- RbKRe4As4 [C2/m]: DFT-LDA minimum distance between any two atoms 2.470 Å
- In8Al2P6SbAs3 [Pm]: PET-MAD-S 1.6 (machine-learned potential) B0 62 GPa
- SrPd2As2(100) surface [I4/mmm], 4.4 Å thin film: r2SCAN meta-GGA electronic density of states near the Fermi level (within about 0.2 eV) 0.412 states/eV per atom
- InGa3N4 [P-43m]: GFN1-xTB (tight binding) polycrystalline shear modulus in the Voigt-Reuss-Hill approximation 45.32 GPa, Young's modulus (Voigt–Reuss–Hill average) 117.0 GPa, mixing energy relative to GaN and InN in the F-43m structure -50.90 meV per atom, νH 0.291, hardness (Vickers, empirical estimate) 6.843 GPa, longitudinal sound velocity vl (polycrystalline) 5.186 km s⁻¹
- GaSc3O6 [R3]: PBE0 theoretical energy gap 6.82 eV
- Cu2NiSn(001) surface [Cmcm], 4.3 Å thin film: r2SCAN meta-GGA (remark: doubtful) electronic density of states near the Fermi level (within about 0.2 eV) 0.603 states/eV per atom
- alpha-W: DFT-LDA electronic density of states near the Fermi level (within about 0.4 eV) 0.492 states/eV per atom, polycrystalline shear modulus in the Voigt-Reuss-Hill approximation 159.5 GPa, Young's modulus (Voigt–Reuss–Hill average) 413.1 GPa, second-order elastic constant C11 567.5 GPa, second-order elastic constant C12 220.8 GPa, second-order elastic constant C44 150.9 GPa [experimental value: shear modulus 150 GPa (soft), Young's modulus 410 GPa (bcc, 293 K), C11 501 GPa (cubic, single crystal, 293 K), C12 199 GPa (single crystal, 298 K), C44 160 GPa (bcc)]
- ZnSiCS(11-20) surface [R3m], 6.6 Å thin film: PBEsol+D3(BJ) (remark: doubtful: it includes the strain energy of another functional's geometry) γ_surf 1.49 J m-2
- WMo2(10-10) surface [P-3m1], 7.6 Å thin film: DFT (PBE) (remark: doubtful: it includes the strain energy of another functional's geometry) γ_surf 3.09 J m-2
- GeSi3C3Sn [P3m1]: DFT (PBEsol) electronic density of states near the Fermi level (within about 0.4 eV) 0.137 states/eV per atom
- beta-Si3N4 [P63/m], (0001) surface, 4.4 Å film: optB88-vdW electron affinity (EA) 4.84 eV [experimental value: Si3N4 (amorphous): electron affinity 2 eV]
- chalcopyrite CdGeAs2(110) surface, 8.4 Å thin film: PBE+D3(BJ) (remark: doubtful: it includes the strain energy of another functional's geometry) γ_surf 0.67 J m-2
- Mg3GaAlO6 [R3m], neutral Al_{i}, 44-site supercell, all Δμ = 0 relative to the elemental phases: r2SCAN meta-GGA energy of formation 2.58 eV
- ZrNiSi2 [Pmn21], (100) surface, 5.8 Å film: DFT (PBEsol) (remark: doubtful: it includes the strain energy of another functional's geometry) γ_surf 1.70 J m-2
- SrAu2O4 [I41/a], neutral Sr vacancy, 28-atom cell, from the pure elements: r2SCAN meta-GGA (remark: doubtful) energy of formation 10.05 eV
- WTeSe [Pm], 2D slab, number of layers: 2: r2SCAN+rVV10 (remark: doubtful) electronic density of states near the Fermi level (within about 0.2 eV) 0.103 states/eV per atom